Computed values

We ran ωB97M-V//r²SCAN+rVV10 on the reaction Mo(cht)(CO)3 → Mo(cht)(CO)2* + CO (Mo(cht)(CO)3 = tricarbonyl(cycloheptatriene)molybdenum) at a full inhibitor layer of trimethoxy(propyl)silane (bound by Si(nPr)(OMe)3 + H* → SiC5H13O2* + CH4O; 2.8 per nm²) on amorphous SiO2 with 4.1 OH per nm² (1.45 nm² cell) (remark: not checked against measurements; a structure isn't fully relaxed; from a constrained structure, not a true saddle; one patch of a glass that a learned potential made; the slab has a lower form) and found that its transition-state energy referenced to the reactants at infinite separation is 3.70 eV, its barrier height measured from the adsorbed state is 4.34 eV and its change in transition-state energy due to the inhibitor (inhibited − uninhibited, most favorable site on each) is 3.34 eV.